When γ′-GaSe is calculated with r2SCAN+rVV10 with independent particles and HSE06's gap, the high-frequency dielectric constant ε_∞ in the independent-particle approximation is 7.14, the polarization anisotropy of the absorption onset is 1.34 eV, the maximum theoretical power conversion efficiency (PCE) of a solar absorber layer 500 nm thick is 20.2 % and the α(589 nm) is 1.23 per μm. Experiment gives GaSe (phase not stated) an electronic permittivity of 7 (single crystal, optical dielectric constant). When SnWO₄ [P2/c] is calculated with r2SCAN with independent particles and HSE06's gap, the high-frequency dielectric constant ε_∞ in the independent-particle approximation is 4.92, the Abbe no. is 14.2, the polarization anisotropy of the absorption onset is 0.23 eV, the maximum theoretical power conversion efficiency (PCE) of a solar absorber layer 500 nm thick is 2.9 % and the α(589 nm) is 0.00 per μm. We ran r2SCAN+rVV10 with independent particles and HSE06's gap on LiIn₂PS₂ [I-4m2] and found that its high-frequency dielectric constant ε_∞ in the independent-particle approximation is 6.06, its polarization anisotropy of the absorption onset is 0.21 eV, its maximum theoretical power conversion efficiency (PCE) of a solar absorber layer 500 nm thick is 17.1 % and its α(589 nm) is 0.00 per μm. When KAuPo [Pmma] (gap: HSE06, wavelength: 589, thickness: 500) is calculated with PBEsol with independent particles and HSE06's gap, the high-frequency dielectric constant ε_∞ in the independent-particle approximation is 7.72. We ran r2SCAN with independent particles and r2SCAN's gap on NaLi₂As [P6₃/mmc] and found that its high-frequency dielectric constant ε_∞ in the independent-particle approximation is 7.21 and its polarization anisotropy of the absorption onset is 0.30 eV. When NaBaP [P4/nmm] is calculated with r2SCAN+rVV10 with independent particles and HSE06's gap, the high-frequency dielectric constant ε_∞ in the independent-particle approximation is 7.55, the polarization anisotropy of the absorption onset is 0.91 eV and the α(589 nm) is 4.02 per μm. When Rb₂CuAlSb₂ [Pmmn] is calculated with r2SCAN+rVV10 with independent particles and HSE06's gap, the high-frequency dielectric constant ε_∞ in the independent-particle approximation is 9.91, the polarization anisotropy of the absorption onset is 1.23 eV, the maximum theoretical power conversion efficiency (PCE) of a solar absorber layer 500 nm thick is 17.9 % and the α(589 nm) is 35.62 per μm. We ran r2SCAN with independent particles and r2SCAN's gap on CsTaF₆ [R-3] (gap: own, wavelength: 589, thickness: 500) and found that its high-frequency dielectric constant ε_∞ in the independent-particle approximation is 2.38. When BiSBr [Pnma] (gap: own, wavelength: 589, thickness: 500) is calculated with PBE+D3 with independent particles and PBE+D3's gap, the high-frequency dielectric constant ε_∞ in the independent-particle approximation is 8.80. When SnO [P2₁/c] is calculated with r2SCAN with independent particles and optB86b-vdW's gap, the high-frequency dielectric constant ε_∞ in the independent-particle approximation is 6.92 and the polarization anisotropy of the absorption onset is 0.76 eV. When Sr8Al12O21Te2 [Cm] is calculated with r2SCAN with independent particles and HSE06's gap, the high-frequency dielectric constant ε_∞ in the independent-particle approximation is 3.41, the polarization anisotropy of the absorption onset is 1.36 eV, the maximum theoretical power conversion efficiency (PCE) of a solar absorber layer 500 nm thick is 14.6 % and the α(589 nm) is 0.20 per μm. We ran r2SCAN+rVV10 with independent particles and HSE06's gap on K₂MgH₄ [I4/mmm] (gap: HSE06, wavelength: 589, thickness: 500) and found that its high-frequency dielectric constant ε_∞ in the independent-particle approximation is 2.89. When Rb₂TeO₃ [P-3] is calculated with r2SCAN with independent particles and HSE06's gap, the high-frequency dielectric constant ε_∞ in the independent-particle approximation is 2.90, the Abbe no. is 30.4, the polarization anisotropy of the absorption onset is 0.21 eV and the α(589 nm) is 0.00 per μm. When NaAsTe₂ [R-3m] is calculated with r2SCAN+rVV10 with independent particles and G0W0's gap, the high-frequency dielectric constant ε_∞ in the independent-particle approximation is 17.90 and the polarization anisotropy of the absorption onset is 0.10 eV. When NaTiON [Pmmn] (gap: HSE06, wavelength: 589, thickness: 500) is calculated with r2SCAN with independent particles and HSE06's gap, the high-frequency dielectric constant ε_∞ in the independent-particle approximation is 5.81. When GeSe₂ [Pna2₁] is calculated with r2SCAN+D4 with independent particles and r2SCAN+D4's gap, the high-frequency dielectric constant ε_∞ in the independent-particle approximation is 7.89 and the polarization anisotropy of the absorption onset is 0.13 eV. We ran r2SCAN+rVV10 with independent particles and HSE06's gap on K2NiF4-type Cs2CdCl4 [I4/mmm] and found that its high-frequency dielectric constant ε_∞ in the independent-particle approximation is 2.88, its Abbe no. is 39.2, its polarization anisotropy of the absorption onset is 0.04 eV, its maximum theoretical power conversion efficiency (PCE) of a solar absorber layer 500 nm thick is 0.0 % and its α(589 nm) is 0.00 per μm. We ran r2SCAN+rVV10 with independent particles and HSE06's gap on Janus SnSeS [P3m1] and found that its high-frequency dielectric constant ε_∞ in the independent-particle approximation is 8.12, its polarization anisotropy of the absorption onset is 0.07 eV, its maximum theoretical power conversion efficiency (PCE) of a solar absorber layer 500 nm thick is 12.5 % and its α(589 nm) is 0.00 per μm. When ScInS₃ [R-3] is calculated with r2SCAN+rVV10 with independent particles and r2SCAN+rVV10's gap, the high-frequency dielectric constant ε_∞ in the independent-particle approximation is 7.91 and the polarization anisotropy of the absorption onset is 0.08 eV. When K2TiH6 [Fm-3m] is calculated with r2SCAN with independent particles and r2SCAN's gap, the high-frequency dielectric constant ε_∞ in the independent-particle approximation is 3.13 and the polarization anisotropy of the absorption onset is 0.00 eV. When In₂TaBrF₆ [P-3] is calculated with r2SCAN+rVV10 with independent particles and G0W0's gap, the high-frequency dielectric constant ε_∞ in the independent-particle approximation is 3.31. When K4SeS [P4/mmm] is calculated with r2SCAN with independent particles and HSE06's gap, the high-frequency dielectric constant ε_∞ in the independent-particle approximation is 3.15, the Abbe no. is 12.2, the polarization anisotropy of the absorption onset is 0.00 eV, the maximum theoretical power conversion efficiency (PCE) of a solar absorber layer 500 nm thick is 2.3 % and the α(589 nm) is 0.00 per μm. When LiIn₂P₂ [R-3m] is calculated with r2SCAN+rVV10 with independent particles and r2SCAN+rVV10's gap, the high-frequency dielectric constant ε_∞ in the independent-particle approximation is 10.39 and the polarization anisotropy of the absorption onset is 0.50 eV. We ran an independent-particle absorption spectrum (r2SCAN+rVV10, shifted to HSE06's gap) on KBeB₃C₂ [P2₁2₁2₁] and found that its high-frequency dielectric constant ε_∞ in the independent-particle approximation is 5.81, its long-wavelength birefringence in the independent-particle approximation is 0.162, its zero-frequency IPA refractive index n(0) is 2.41, its polarization anisotropy of the absorption onset is 0.86 eV and its theoretical optical absorption edge minus bandgap is 0.87 eV.